Relaxed structures from a DFT study of the gas-phase abstraction Ta(CH3)3Cl2 + Cl → Ta(CH2)(CH3)2Cl2 + HCl

They can include metastable forms and fragments. Learned potentials proposed many of the starting structures.

The reactants' complex (3 C, 3 Cl, 9 H and 1 Ta atoms, doublet), relaxed in ωB97X-D3(BJ):
16
pbc="F F F"
Ta 0.043 -0.011 0.027
C 2.042 0.705 0.44
H 2.037 1.805 0.354
H 2.734 0.311 -0.323
H 2.41 0.425 1.436
C -1.728 1.186 0.27
H -2.199 1.324 -0.716
H -2.446 0.695 0.946
H -1.495 2.183 0.682
C -0.512 -1.728 -1.138
H -1.12 -1.385 -1.99
H 0.349 -2.296 -1.527
H -1.119 -2.407 -0.514
Cl 0.382 1.104 -1.974
Cl -0.222 0.041 2.54
Cl 0.845 -1.951 1.488
